Computed values

We ran PBE on LaYTi2O6 (space group Pm) and found that its d$_{avg}$ (Ti site to first-shell neighbours) is 2.090 angstrom.
We ran PBE+D3(BJ) on Ti₂SSeTe₂ (space group #156) (remark: doubtful: the result may have an error that comes from the set-up or the analysis) and found that its d$_{avg}$ (Ti site to first-shell neighbours) is 2.562 angstrom.